Calculated properties

bixbyite indium oxide, point defect Tc_In, charge +3, spin 1/2, on the In site with 6 O at a mean 2.19 Å, about C2 symmetry, nucleus: Tc with 6 O at 1.78 to 2.18 Å, part of the defect and with the most spin | r2SCAN on HSE06 geometries (remark: not checked against measurements) | eQV_zz/h for the technetium-99 nucleus: -14.7 MHz
zinc-blende SiGe (F-43m), Tc on Si's site, an ordered alloy, charge 0, spin 1/2, about D2d symmetry, nucleus: Tc with 4 Ge at 2.42 to 2.43 Å, part of the defect and with the most spin | PBEsol on HSE06 geometries (remark: not checked against measurements; another electronic state than HSE06's; not a gapped ground state in this method) | eQV_zz/h for the technetium-99 nucleus: -10.2 MHz